Compound  Space group  System  Functional  Remark  Highest optical phonon frequency at Γ [cm⁻¹]
AlWMo2  #123  -  PET-MAD-S 1.6 (machine-learned potential)  without LO-TO splitting  317
In6PtNi3La  #38  -  SevenNet-0 (machine-learned potential)  without LO-TO splitting  177
GeMg3O4  R-3m  -  SevenNet-0 (machine-learned potential)  without LO-TO splitting  577
BaAs  #187  -  PBEsol  without LO-TO splitting  189
SnZn2Fe3  #164  -  PET-OMat-S (machine-learned potential)  without LO-TO splitting  246
half-Heusler CuMgSb  -  -  r2SCAN  without LO-TO splitting  213
S7O6F30  R-3  -  rVV10  without LO-TO splitting  883
TiPt2Al5  I4/mmm  -  EAM (force field)  doubtful: it relaxed to a cell whose proportions differ from the given one's by over 8%; without LO-TO splitting  307
Nb2Na2Se3Te  #156  -  MACE-MPA-0 (machine-learned potential)  without LO-TO splitting  275
Zn2Pt2Sm  #123  -  MACE-MPA-0 (machine-learned potential)  without LO-TO splitting  217
RuLaSbO6  #149  -  PBEsol  without LO-TO splitting  666
MoCoGe  Pnma  -  MACE-MPA-0 (machine-learned potential)  without LO-TO splitting  263
Ga2Ir3Ti5  #156  -  PET-OMat-S (machine-learned potential)  without LO-TO splitting  283
Mg2CsI5  #5  -  PET-OMat-S (machine-learned potential)  without LO-TO splitting  287
Ni12Co3Fe  #123  -  EAM (force field)  without LO-TO splitting  317
Al5Co4Mo  #123  -  PBEsol  without LO-TO splitting  416
InAl4N2As3  I-4m2  -  LDA  without LO-TO splitting  536
AlInZnSeTe3  #1  -  MACE-MPA-0 (machine-learned potential)  without LO-TO splitting  313
Al2Rh3Pt3  #47  -  PBEsol  without LO-TO splitting  287
Bi3Sr4SbO14  #12  -  SevenNet-l3i5 (machine-learned potential)  without LO-TO splitting  667
Ti4N2O5  #108  same cell size and shape as Zr4N2O5  MACE-MPA-0 (machine-learned potential)  without LO-TO splitting  679
Y4AuHg  P4/mmm  -  r2SCAN  without LO-TO splitting  143
Au5Fe  #65  -  PET-OMat-S (machine-learned potential)  not the ground state; without LO-TO splitting  150
NiMnS2O8  #164  -  HSE12s  without LO-TO splitting  1301
PbFe2Si  #123  -  r2SCAN  doubtful; without LO-TO splitting  305
AlGaRh2Hf2  #187  -  MACE-MPA-0 (machine-learned potential)  without LO-TO splitting  337
CuFe4Hf  #216  -  PBEsol  without LO-TO splitting  366
Hf4B2GeZn  #187  -  PET-MAD-S 1.6 (machine-learned potential)  without LO-TO splitting  542
Hg2Cd2Te3S  #1  -  Stillinger-Weber (force field)  without LO-TO splitting  332
Ta5V2  #139  -  MACE-MPA-0 (machine-learned potential)  without LO-TO splitting  196
γ-AlTi  #123  ε_[110] = +1.5%, uniaxial  PBEsol  without LO-TO splitting  312
Cd2BaTl2Se4  #12  -  PET-OMat-S (machine-learned potential)  without LO-TO splitting  173